Computed values

[DFT-r2SCAN] La3Pt2Au4 (C2/m): density of states at the Fermi energy including spin-orbit interaction = 0.54 per eV per atom
[r²SCAN+rVV10] KTeS3 (P-1): valence-band separation E_v1 − E_v2 = 0.28 eV